First-principles data

Co in No. 225, type-B ledge (close-packed, with a triangular microfacet as its riser) on the (111)-oriented surface, unreconstructed, one layer high, from the vicinal (221) surface with terraces 7.1 Å wide; LDA on rescaled PBEsol geometries (remark: the same calculation in r2SCAN+rVV10 missed its lab check); step energy per repeat unit along the edge 494 meV; ledge energy per unit length 204.0 meV/Å